Calculated properties

[PBEsol+D3(BJ)] monoclinic Zn2CdMgTeS3 [Cm, monoclinic] (remark: doubtful: it includes the strain energy of another functional's geometry): formation energy from the elements = -0.8 eV per atom
[PBEsol] rhombohedral VSrF6 [R-3m, rhombohedral], biaxial ε∥ = +1%, (11-20) plane: volume = 13 Å³/atom
[PBEsol] monoclinic Al2Si2O7 [C2/m, monoclinic]: formation energy from the elements = -2.9 eV per atom; vs observed: Al2Si2O7 (metakaolinite): formation enthalpy -792.7 kcal/mol (298 K)
[r²SCAN] monoclinic ZrSrSi2O7 [C2, monoclinic], +2% biaxial strain parallel to (001), zero out-of-plane strain: average nearest-neighbor distance = 1.751 angstrom, minimum distance from Zr to its nearest neighbors = 2.091 angstrom, longest Zr bond length in the first coordination shell = 2.181 angstrom